Calculated properties

When Sc₂SbTe in #166 is calculated with DFT (r2SCAN), the lattice constant a is 4.160 Å, the lattice constant c is 20.46 Å, the density is 5.512 g/cm³, the mean distance to the nearest neighbour is 2.920 Å and the shortest distance between two atoms is 2.894 Å.
When a Cl_O center in YAsO in #8 (1/10 substitution) is calculated with DFT-PBEsol, the lattice constant a is 5.605 Å, the lattice constant b is 14.09 Å, the lattice constant c is 3.920 Å, the mean distance from the doped site to its 4 nearest neighbours is 2.558 Å and the change in volume per atom is 2.342 %.
When a P_Te center (site 3 of 7) in Bi₃Sb₃Se₂Te₇ in #156 (1/21 substitution) is calculated with r²SCAN+D3(BJ), the lattice constant a is 4.257 Å, the lattice constant c is 30.45 Å, the mean distance from the doped site to its 3 nearest neighbours is 2.702 Å and the change in volume per atom is -2.041 %.
We ran DFT (r2SCAN) on the rhodium palladium arsenide RhPdAs in #129 and found that its lattice constant a is 3.888 Å, its lattice constant c is 6.169 Å, its density is 10.12 g/cm³, its mean distance to the nearest neighbour is 2.413 Å and its shortest distance between two atoms is 2.396 Å.